Within DFT (r2SCAN), Sr<sub>6</sub>CaZr(BO<sub>3</sub>)<sub>6</sub> (R-3) is found to have a hole self-trapping energy of 1.058 eV and a STH level depth of 2.52 eV. Within r2SCAN+rVV10, MgCd<sub>2</sub>S<sub>3</sub> (Cmc2<sub>1</sub>) (remark: no self-trapped carrier was found) is found to have a hole self-trapping energy of 0.00 eV. Within DFT (r2SCAN), CdZn7Se8 (F-43m) (remark: no self-trapped carrier was found) is found to have a hole self-trapping energy of 0.00 eV. Within DFT (r2SCAN), KHf<sub>2</sub>(AsO<sub>4</sub>)<sub>3</sub> (R-3c) is found to have a hole self-trapping energy of 0.805 eV and a STH level depth of 2.45 eV. CsPaO<sub>3</sub> (Pm-3m) was studied in r2SCAN+rVV10 (remark: no self-trapped carrier was found), where its hole self-trapping energy equals 0.00 eV. Within DFT (r2SCAN), BiAlTeO<sub>6</sub> (P312) (remark: no self-trapped carrier was found) is found to have a hole self-trapping energy of 0.00 eV. Within DFT (r2SCAN), Ti<sub>2</sub>SnO<sub>6</sub> (P4<sub>2</sub>/mnm) is found to have a hole self-trapping energy of 0.195 eV and a STH level depth of 1.18 eV. ordered Mg<sub>0.2</sub>Zn<sub>0.8</sub>S (I-4) was studied in r2SCAN+rVV10 (remark: no self-trapped carrier was found), where its hole self-trapping energy equals 0.00 eV. NaNd<sub>3</sub>GeS<sub>7</sub> (P6<sub>3</sub>) was studied in DFT (r2SCAN) (remark: no self-trapped carrier was found), where its hole self-trapping energy equals 0.00 eV. Within DFT (r2SCAN), DySiO (R-3m) (remark: no self-trapped carrier was found) is found to have a hole self-trapping energy of 0.00 eV. perovskite SrHfS3 (Pnma) was studied in DFT (r2SCAN) (remark: no self-trapped carrier was found), where its hole self-trapping energy equals 0.00 eV. CsAgCO3 (Ibca) was studied in r2SCAN+rVV10 (remark: no self-trapped carrier was found), where its hole self-trapping energy equals 0.00 eV. ordered Mg<sub>0.5</sub>Zn<sub>0.5</sub>S (P-4m2) was studied in DFT (r2SCAN) (remark: no self-trapped carrier was found), where its hole self-trapping energy equals 0.00 eV. Within r2SCAN+rVV10, AgHg<sub>2</sub>AlS<sub>4</sub> (I-42m) (remark: no self-trapped carrier was found) is found to have a hole self-trapping energy of 0.00 eV. Within DFT (r2SCAN), La<sub>3</sub>MgAlS<sub>7</sub> (P6<sub>3</sub>) (remark: no self-trapped carrier was found) is found to have a hole self-trapping energy of 0.00 eV. Within DFT (r2SCAN), Mg<sub>5</sub>CdS<sub>6</sub> (C2/m) (remark: no self-trapped carrier was found) is found to have a hole self-trapping energy of 0.00 eV. Bi<sub>4</sub>Sb<sub>2</sub>S<sub>9</sub> (C2/c) was studied in r2SCAN+rVV10 (remark: no self-trapped carrier was found), where its hole self-trapping energy equals 0.00 eV. CuGa3As2Te2 (P-4m2) was studied in DFT (r2SCAN) (remark: no self-trapped carrier was found), where its hole self-trapping energy equals 0.00 eV. Within DFT (r2SCAN), Sr<sub>3</sub>Ga<sub>2</sub>O<sub>6</sub> (R3c) is found to have a hole self-trapping energy of 0.895 eV and a STH level depth of 2.20 eV. Within DFT (r2SCAN), Zn<sub>2</sub>InPN<sub>4</sub> (Pmn2<sub>1</sub>) (remark: no self-trapped carrier was found) is found to have a hole self-trapping energy of 0.00 eV. Within DFT (r2SCAN), RbHf2Sb3O12 (R-3c) is found to have a hole self-trapping energy of 0.994 eV and a STH level depth of 2.65 eV. Within DFT (r2SCAN), ZnGaAsS (Pmn2<sub>1</sub>) (remark: no self-trapped carrier was found) is found to have a hole self-trapping energy of 0.00 eV. Within r2SCAN+rVV10, brannerite-type ZnV2O6 (C2/m) (remark: no self-trapped carrier was found) is found to have a hole self-trapping energy of 0.00 eV. Mg<sub>2</sub>V<sub>2</sub>O<sub>7</sub> (C2/c) was studied in r2SCAN+rVV10, where its hole self-trapping energy equals 0.59 eV and its STH level depth equals 1.53 eV. ZnGaPS (R3m) was studied in r2SCAN+rVV10 (remark: no self-trapped carrier was found), where its hole self-trapping energy equals 0.00 eV. Within DFT (r2SCAN), wurtzite CdS (P6<sub>3</sub>mc) (remark: no self-trapped carrier was found) is found to have a hole self-trapping energy of 0.00 eV. BaZnOS (P63mc) was studied in DFT (r2SCAN), where its hole self-trapping energy equals 0.26 eV and its STH level depth equals 0.96 eV. La<sub>3</sub>CdAlS<sub>7</sub> (P6<sub>3</sub>) was studied in DFT (r2SCAN) (remark: no self-trapped carrier was found), where its hole self-trapping energy equals 0.00 eV. Within r2SCAN+rVV10, Tl<sub>2</sub>HfTe<sub>3</sub> (P2<sub>1</sub>/m) (remark: no self-trapped carrier was found) is found to have a hole self-trapping energy of 0.00 eV. K<sub>2</sub>Cu<sub>2</sub>ThS<sub>4</sub> (C2/m) was studied in DFT (r2SCAN) (remark: no self-trapped carrier was found), where its hole self-trapping energy equals 0.00 eV. Within DFT (r2SCAN), LiWSbO6 (Pna21) is found to have a hole self-trapping energy of 0.871 eV and a STH level depth of 2.18 eV. Within DFT (r2SCAN), cubic Y<sub>2</sub>O<sub>3</sub> (Ia-3) is found to have a hole self-trapping energy of 0.511 eV and a STH level depth of 1.53 eV.